First-principles data

Task: estimate the transition-state theory on HSE06-D3(BJ)//r2SCAN+rVV10 with a ωB97M-V cluster correction result for the reaction O-Cu(dmap)* + H2O → O-Cu(OH)* + Hdmap (co-reactant's ligand exchange; following O-H* + Cu(dmap)2 → O-Cu(dmap)* + Hdmap; the grafted Cu is bonded to one O and one OH of the surface; dmap = 1-dimethylamino-2-propoxo) on α-cristobalite SiO2(101) terminated by 4.9 non-geminal single silanol groups per nm² (1.63 nm² cell) (remark: r2SCAN+rVV10 missed its lab check on barriers; the products lie above the transition state; the reference surface relaxed to a lower form).
Answer: log10 r (r in s⁻¹ per free site), from the gas phase at 1 Torr and 100 °C -2.1, log10 r (r in s⁻¹ per free site), from the gas phase at 1 Torr and 200 °C -1.3, log10 r (r in s⁻¹ per free site), from the gas phase at 1 Torr and 300 °C -0.7, log10 r (r in s⁻¹ per free site), from the gas phase at 1 Torr and 400 °C -0.3, log10 k (s⁻¹) for barrier crossing from the adsorbed state, 100 °C 0.3 and log10 k (s⁻¹) for barrier crossing from the adsorbed state, 200 °C 2.9